Task: estimate the r²SCAN result for AgAlS2 (P-4m2).
Answer: lowest optical phonon at the zone centre (negative if imaginary) 63.88 cm⁻¹, mean electronic relative permittivity 5.262, long-wavelength refractive index (mean over directions) 2.294 and birefringence (extraordinary less ordinary index) 0.133
As measured, AgAlS2 (chalcopyrite, I-42d) has a refractive index of 2.3.